Q: What does r²SCAN give for KNb3O8 (Pmmn)?
A: The energy above the convex hull is 4 meV/atom, the cohesive energy per atom is 6.42 eV/atom and the theoretical density is 3.96 g/cm^3.